DFT results

formula & symmetry & case & theory & remark & result \\
\hline
ScSiTe3 & P-31m & electrons & HSE06 with spin–orbit coupling & - & maximum PF/τ at 300 K 12 ×10¹⁰ W/(m K² s); maximum PF/τ at 600 K 28 ×10¹⁰ W/(m K² s); maximum PF/τ at 900 K 41 ×10¹⁰ W/(m K² s) \\
orthorhombic barium digermanide & - & - & r²SCAN & - & maximum polar-mode LO frequency ω$_{LO}$ 288 1/cm \\
hexagonal perovskite rubidium nickel trichloride & - & - & r²SCAN+U & - & high-frequency edge of the phonon DOS 286 1/cm; arithmetic mean of the phonon frequencies 145 1/cm; Debye characteristic temperature from the first moment of the phonon spectrum 278 K; largest phonon band gap 0 1/cm; vibrational zero-point energy 26.9 meV/atom; specific heat at constant volume at 298 K 0.473 J/(g K) \\
antiperovskite Fe$_3$RhN & - & - & GGA-PBEsol & - & 300 K current-weighted mean free path of conduction electrons 2.9 nm; conductivity spin polarization (σ$_{maj}$ − σ$_{min}$)/(σ$_{maj}$ + σ$_{min}$) 39 % \\
LaAu2(SO4)4 & C2/m & at 600 K & r²SCAN & - & 100 × F$_{cubic}$/F$_{harmonic}$ at classical thermal displacements 18; percent 4-phonon contribution to τ⁻¹ of heat-carrying phonons 29; percentage of κ$_{lat}$ carried by phonon coherences 35 \\
rubidium neodymium tungsten oxide RbNdW$_2$O$_8$ & C2/c, monoclinic & T = 300 K & r²SCAN & - & κ$_{lat}$ (a axis) 2.7 W/(m·K); lattice thermal conductivity along [010] 2.5 W/(m·K); phonon thermal conductivity parallel to c 3.1 W/(m·K) \\
samarium palladium arsenide SmPdAs & P6$_3$mc, hexagonal & hole transport & HSE & - & thermopower S with 1e+18 carriers/cm³ at 600 K -11 uV/K; thermopower S with 1e+19 carriers/cm³ at 600 K -10 uV/K; thermopower S with 1e+20 carriers/cm³ at 600 K -1 uV/K; thermopower S with 1e+21 carriers/cm³ at 600 K 22 uV/K \\
YAuGeS3 & Pnma & at 300 K & r²SCAN & - & median mean free path of heat carriers 2.0 nm; median phonon group velocity (heat-carrying modes) 1.4 km/s; median phonon lifetime (heat-carrying modes) 1.8 ps \\
CaNi$_2$Fe(PO$_4$)$_3$ & Imma, orthorhombic & - & r²SCAN+U and PBEsol+U & - & electronic part of the relative permittivity (ε$_{el}$) 3.63; ε$_{ion}$ 6.86; refractive index (RI) 1.90; Δn 0.053; reflectance in the transparent region below the gap 0.097; clamped-ion polarisability 24.3 Å³ per formula unit \\
MgSnSiO5 & C2/c & - & r²SCAN & has imaginary modes; without LO-TO splitting & highest phonon wavenumber at q = 0 (without LO–TO splitting) 980 1/cm \\
ordered CdTe$_{0.875}$Se$_{0.125}$ & F$\bar{4}$3m, cubic & - & r²SCAN+rVV10 & - & direction-averaged coefficient of linear thermal expansion (CLTE) at 300 K 4.6 10⁻⁶/K; mean α$_L$ (300–1000 K) 4.9 10⁻⁶/K; fully quasi-harmonic thermal expansion coefficient at 300 K 4.8 10⁻⁶/K; thermodynamic Gruneisen parameter (300 K) 0.50; thermal pressure slope α$_V$·K$_T$ at 300 K 0.60 MPa/K; relative volume increase due to zero-point motion 0.27 % of volume \\
lead zirconium oxide PbZrO$_4$ & I4$_1$/a, tetragonal & hole transport & HSE06 with spin–orbit coupling & - & maximum PF/τ at 300 K 7.5 ×10¹⁰ W/(m K² s); maximum PF/τ at 600 K 23 ×10¹⁰ W/(m K² s); maximum PF/τ at 900 K 37 ×10¹⁰ W/(m K² s) \\
Cu2Ga2Se3S & C2 & - & r²SCAN & - & second-order elastic constant C$_{11}$ 117 GPa; second-order elastic constant C$_{12}$ 59.5 GPa; second-order elastic constant C$_{13}$ 43.5 GPa; second-order elastic constant C$_{22}$ 101 GPa; second-order elastic constant C$_{23}$ 59.3 GPa; second-order elastic constant C$_{33}$ 118 GPa \\
o'-phosphoric anhydride & - & T = 600 K & r²SCAN+rVV10 & - & κ-weighted median phonon group velocity for transport along the least conductive direction 2.5 km/s; median relaxation time of heat-carrying phonons along the lowest-κ direction 4.6 ps \\
calcium silicide Ca$_5$Si$_3$ & I4/mcm, tetragonal & - & r²SCAN & - & axial thermal expansivity (1/a)(da/dT) at 300 K 14.8 10⁻⁶/K; α$_b$ (300 K) 14.8 10⁻⁶/K; α$_c$(300 K) 12.6 10⁻⁶/K \\
Nb2Ru3Si2 & R3m & electrons & r²SCAN with spin–orbit coupling & The undoped crystal's own electrons and holes change the coefficient by 10 μV/K or more up to 10¹⁸ per cm³ at 300 K, up to 10¹⁹ at 600 K and up to 10²⁰ at 900 K, and the second set's often at heavier doping and lower temperature too. Those values hang on the gap, and on giving electrons and holes the same relaxation time. HSE06 gives these bands a gap of 0.65 eV & thermopower S with 1e+18 carriers/cm³ at 300 K -389 uV/K; thermopower S with 1e+19 carriers/cm³ at 300 K -244 uV/K; thermopower S with 1e+20 carriers/cm³ at 300 K -87 uV/K; thermopower S with 1e+21 carriers/cm³ at 300 K -22 uV/K \\
Ba2CaAl2P4 & C2/m & at 300 K & r²SCAN+rVV10 & - & 100 × F$_{cubic}$/F$_{harmonic}$ at classical thermal displacements 18; percent 4-phonon contribution to τ⁻¹ of heat-carrying phonons 6; percentage of κ$_{lat}$ carried by phonon coherences 3 \\
BaZn2Si2 & I4/mmm & - & r²SCAN & - & vib. free energy (50 K) 31 meV/atom; vib. free energy (100 K) 27 meV/atom; vib. free energy (200 K) 7 meV/atom; vib. free energy (298 K) -23 meV/atom; vib. free energy (600 K) -158 meV/atom; vib. free energy (1000 K) -398 meV/atom \\
Al2Se3 & Cc & - & r²SCAN and r²SCAN+rVV10 & signs depend on the cell's orientation & purely electronic Pockels coefficient r33 -2.47 pm/V; purely electronic Pockels coefficient r21 -1.73 pm/V; purely electronic Pockels coefficient r62 -1.70 pm/V; purely electronic Pockels coefficient r23 1.09 pm/V; purely electronic Pockels coefficient r11 1.62 pm/V; purely electronic Pockels coefficient r42 1.05 pm/V \\
trisilver phosphate & C2/c, monoclinic & free carriers (electrons) & r²SCAN with spin–orbit coupling & The undoped crystal's own electrons and holes change the coefficient by 10 μV/K or more up to 10¹⁸ per cm³ at 900 K, and the second set's often at heavier doping and lower temperature too. Those values hang on the gap, and on giving electrons and holes the same relaxation time. r2SCAN usually makes a gap too narrow. HSE06 gives these bands a gap of 1.76 eV & maximum PF/τ at 300 K 3.5 ×10¹⁰ W/(m K² s); maximum PF/τ at 600 K 9.5 ×10¹⁰ W/(m K² s); maximum PF/τ at 900 K 17 ×10¹⁰ W/(m K² s) \\
zinc beryllium sulfide ZnBeS$_2$ & Pna2$_1$, orthorhombic & T = 600 K & r²SCAN & - & lattice thermal conductivity along the a axis within a single 100 nm grain 3.6 W/(m·K); intragranular κ$_{lat}$ along the b axis (grain size 100 nm) 3.7 W/(m·K); intragrain lattice thermal conductivity along c for a grain size of 100 nm 3.9 W/(m·K) \\
Ti$_2$GaN MAX phase & - & - & r²SCAN & - & (s$_{11}$ + s$_{12}$) at T = 0 K 3.01 1/TPa; s$_{13}$(0 K) -1.01 1/TPa; s$_{33}$(0 K) 3.99 1/TPa \\
Lu2ZrO5 & Cmcm & electrons & HSE06 with spin–orbit coupling & - & thermopower S with 1e+18 carriers/cm³ at 900 K -556 uV/K; thermopower S with 1e+19 carriers/cm³ at 900 K -359 uV/K; thermopower S with 1e+20 carriers/cm³ at 900 K -181 uV/K; thermopower S with 1e+21 carriers/cm³ at 900 K -94 uV/K \\
silver zinc vanadium oxide AgZnVO$_4$ & I$\bar{4}$, tetragonal & - & r²SCAN & - & ΔH$_f$ -1.79 eV atom⁻¹ \\
calcium magnesium fluoride CaMg$_2$F$_6$ & C2/m, monoclinic & - & r²SCAN & - & one-dimensional rms displacement of Ca atoms at 298 K 0.108 angstrom; one-dimensional rms displacement of Mg atoms at 298 K 0.084 angstrom; one-dimensional rms displacement of F atoms at 298 K 0.117 angstrom \\
Eu$_2$H$_3$Br & P$\bar{3}$m1, trigonal & - & r²SCAN & - & high-frequency edge of the phonon DOS 1088 1/cm; frequency of the highest longitudinal optical (LO) mode at the Γ point 1088 1/cm; arithmetic mean of the phonon frequencies 466 1/cm; Debye characteristic temperature from the first moment of the phonon spectrum 893 K; largest phonon band gap 339 1/cm; vibrational zero-point energy 86.6 meV/atom \\
ordered Ba$_{0.25}$Ca$_{0.75}$F$_2$ & Pm$\bar{3}$m, cubic & - & r²SCAN & without LO-TO splitting & highest phonon wavenumber at q = 0 (without LO–TO splitting) 401 1/cm \\
Sc5Cl8 & C2/m & - & r²SCAN+rVV10 & - & shortest Sc–Cl bond length 2.46 angstrom \\
monoclinic Gd$_2$MoO$_6$ & - & - & r²SCAN & - & high-frequency edge of the phonon DOS 879 1/cm; frequency of the highest longitudinal optical (LO) mode at the Γ point 874 1/cm; arithmetic mean of the phonon frequencies 346 1/cm; Debye characteristic temperature from the first moment of the phonon spectrum 664 K; largest phonon band gap 97 1/cm; vibrational zero-point energy 64.4 meV/atom \\
strontium silver phosphide SrAgP & P6$_3$/mmc, hexagonal & hole transport & r²SCAN with spin–orbit coupling & The undoped crystal's own electrons and holes change the coefficient by 10 μV/K or more up to 10¹⁸ per cm³ at 600 K and up to 10¹⁹ at 900 K, and the second set's often at heavier doping and lower temperature too. Those values hang on the gap, and on giving electrons and holes the same relaxation time. r2SCAN usually makes a gap too narrow. HSE06 gives these bands a gap of 0.89 eV & maximum PF/τ at 300 K 5.3 ×10¹⁰ W/(m K² s); maximum PF/τ at 600 K 14 ×10¹⁰ W/(m K² s); maximum PF/τ at 900 K 26 ×10¹⁰ W/(m K² s) \\
RhYF6 & R-3 & temp. 600 K & r²SCAN & - & lattice thermal conductivity along the a axis within a single 100 nm grain 1.2 W/(m·K); intragranular κ$_{lat}$ along the b axis (grain size 100 nm) 1.2 W/(m·K); intragrain lattice thermal conductivity along c for a grain size of 100 nm 1.8 W/(m·K) \\
NiSn(PO4)2 & P21/m & - & r²SCAN+U & - & rms displacement of Ni along the a axis at 298 K 0.077 angstrom; r.m.s. amplitude of vibration of nickel parallel to the b axis at 298 K 0.077 angstrom; u$_{rms}$,∥c(Ni, 298 K) 0.076 angstrom; rms displacement of Sn along the a axis at 298 K 0.065 angstrom; r.m.s. amplitude of vibration of tin parallel to the b axis at 298 K 0.064 angstrom; u$_{rms}$,∥c(Sn, 298 K) 0.067 angstrom \\